DFT results

[r2SCAN meta-GGA] Ni2CoMn in Pmmm, orthorhombic: density of states within about 0.4 eV of the Fermi level = 0.873 states/eV per atom, largest spin moment on one atom = 3.493 μB
[PBE+D3(BJ)] AuVO2 in R-3m, no spin: density of states within about 0.4 eV of the Fermi level = 0.689 states/eV per atom, energy relative to the ferromagnetic start = 75.34 meV per V atom
[optB88-vdW] Hf2CN in Pmmm, orthorhombic: density of states within about 0.4 eV of the Fermi level = 0.221 states/eV per atom
[GGA-PBEsol] Al2Cd3O6 in R3m, rhombohedral (remark: doubtful): density of states within about 0.4 eV of the Fermi level = 0.051 states/eV per atom
[GGA-PBE] Pb3CuZr5 in P6_3/mcm, hexagonal, +1% biaxial strain in (0001), no Poisson relaxation: density of states within about 0.4 eV of the Fermi level = 0.800 states/eV per atom, energy relative to the unstrained cell = 3.571 meV/atom, mean in-plane stress, positive in tension = 2.468 GPa
[GGA-PBEsol] BaHfIr6Si4 in P6/mmm: density of states within about 0.4 eV of the Fermi level = 0.356 states/eV per atom
[GGA-PBEsol] SnSe2 in Fd-3m, cubic, lattice fixed to that of SnS2 (remark: doubtful): density of states within about 0.4 eV of the Fermi level = 0.215 states/eV per atom
[vdW-DF-cx] InSbTe3 in C2/m, monoclinic: density of states within about 0.4 eV of the Fermi level = 0.307 states/eV per atom, energy relative to the P-1 order = 1.903 meV/atom
[GGA-PBEsol] Ti5Hf3Si8 in Pmm2, orthorhombic, pressure: 5 GPa: density of states within about 0.4 eV of the Fermi level = 0.513 states/eV per atom
[GGA-PBEsol] NbTaCrC3 in Amm2, orthorhombic, spin polarization neglected: density of states within about 0.4 eV of the Fermi level = 0.683 states/eV per atom, energy relative to the ferromagnetic start = 168.4 meV per Cr atom
[GGA-PBEsol] Ni3Mn in P4/mmm, tetragonal (remark: doubtful: the run may have ended in a false, metastable or unconverged electronic or spin state): density of states within about 0.4 eV of the Fermi level = 1.852 states/eV per atom, largest spin moment on one atom = 0.000 μB; vs measured: Ni3Mn (phase not stated): ordered moment = 3.2 μB (for Mn, ordered alloy, approximate, neutron diffraction and magnetization)
[GGA-PBEsol] Mo2VTiN4 in P-6m2, hexagonal, shear strain of +1.5% between the [11-20] and [0001] directions: density of states within about 0.4 eV of the Fermi level = 0.377 states/eV per atom, energy relative to the unstrained cell = 1.372 meV/atom, shear stress = 3.141 GPa
[GGA-PBEsol] AlZr4N3 in P6_3/mmc, hexagonal: density of states within about 0.4 eV of the Fermi level = 0.256 states/eV per atom
[GGA-PBE] WHfN2 in P-6, hexagonal, (0001) biaxial strain, ε = +2.25%: density of states within about 0.4 eV of the Fermi level = 0.169 states/eV per atom, energy relative to the unstrained cell = 21.41 meV/atom, mean in-plane stress, positive in tension = 12.86 GPa
[GGA-PBEsol] PtCo2Fe3 in P4/mmm, tetragonal, (001) biaxial strain, ε = -2.25%: density of states within about 0.4 eV of the Fermi level = 1.095 states/eV per atom, spin polarisation near the Fermi level = -40.84 %, largest spin moment on one atom = 2.668 μB, mean in-plane stress, positive in tension = -1.437 GPa
[AM05] VNaPO5 in C2/c, monoclinic, spin polarization neglected: density of states within about 0.4 eV of the Fermi level = 0.470 states/eV per atom, energy relative to the ferromagnetic start = 185.3 meV per V atom
[GGA-PBEsol] MoCr3O8 in P2/m, -2.4% uniaxial strain along [001]: density of states within about 0.4 eV of the Fermi level = 0.357 states/eV per atom, spin polarisation near the Fermi level = 55.70 %, largest spin moment on one atom = 2.301 μB, energy relative to the unstrained cell = 2.973 meV/atom, uniaxial stress, positive in tension = -3.842 GPa
[r2SCAN meta-GGA] CaHf4O8 in R-3m: density of states within about 0.4 eV of the Fermi level = 0.288 states/eV per atom
[PW91] Zn6AuNi5 in Pmmm, orthorhombic, +0.5% uniaxial strain parallel to [100]: density of states within about 0.4 eV of the Fermi level = 0.343 states/eV per atom
[r2SCAN meta-GGA] Pt2MoSi3 in Pmc2_1, orthorhombic, under uniaxial strain of +3% in the [100] direction, other dimensions fixed: density of states within about 0.4 eV of the Fermi level = 0.200 states/eV per atom, energy relative to the unstrained cell = 13.18 meV/atom, uniaxial stress, positive in tension = 9.328 GPa
[PW91] MoSeO4 in P2/m, monoclinic: density of states within about 0.4 eV of the Fermi level = 0.371 states/eV per atom, largest spin moment on one atom = 1.058 μB
[GGA-PBE] SnCdTe2 in Cmmm, orthorhombic, shear strain of +3% between the [010] and [001] directions (remark: doubtful): density of states within about 0.4 eV of the Fermi level = 0.216 states/eV per atom
[WC] W8SiCN6 in Fmm2, orthorhombic, -3% uniaxial strain parallel to [100]: density of states within about 0.4 eV of the Fermi level = 0.419 states/eV per atom
[DFT-LDA] Mo4AlS8 in F-43m, at 4.5 GPa: density of states within about 0.4 eV of the Fermi level = 0.516 states/eV per atom
[optB86b-vdW] MnFe7B4 in Amm2, at 2.5 GPa: density of states within about 0.4 eV of the Fermi level = 0.928 states/eV per atom, spin polarisation near the Fermi level = -1.99 %, largest spin moment on one atom = 1.782 μB
[PBE+D3(BJ)] Mo4S3Te5 in Pm, +3% biaxial strain in the (001) plane: density of states within about 0.4 eV of the Fermi level = 0.399 states/eV per atom, energy relative to the unstrained cell = 19.76 meV/atom, mean in-plane stress, positive in tension = 4.923 GPa
[PBE+D3] Ag6AsPO8 in P23, cubic (remark: doubtful): density of states within about 0.4 eV of the Fermi level = 0.070 states/eV per atom
[vdW-DF2] Au4In7Sb in Amm2, -1.5% uniaxial strain along [010] (remark: doubtful): density of states within about 0.4 eV of the Fermi level = 0.318 states/eV per atom
[GGA-PBE] Pt2S2SeTe in Cm, monoclinic, -3% uniaxial strain parallel to [010]: density of states within about 0.4 eV of the Fermi level = 0.252 states/eV per atom
[GGA-PBEsol] Mg2Cu in P6222, +2% uniaxial strain along [1-100]: density of states within about 0.4 eV of the Fermi level = 0.330 states/eV per atom, energy relative to the unstrained cell = 1.345 meV/atom, uniaxial stress, positive in tension = 1.407 GPa
[LAK] Co6MgP4 in P-6m2, hexagonal, +1% uniaxial strain parallel to [0001]: density of states within about 0.4 eV of the Fermi level = 0.567 states/eV per atom, energy relative to the unstrained cell = 0.778 meV/atom, uniaxial stress, positive in tension = 2.180 GPa
[TPSS] Pt6HfSi6 in P6/mmm, hexagonal, pressure: 10 GPa (remark: doubtful): density of states within about 0.4 eV of the Fermi level = 0.429 states/eV per atom